1. silver titanium fluoride (Ag₅Ti₂F₁₃) (C2/m): PBEsol (remark: doubtful) electron effective mass m* 0.92 m_e
2. tin zinc oxide (SnZnO₂) (P2₁/m): r2SCAN+D3(BJ) electron effective mass m* 0.38 m_e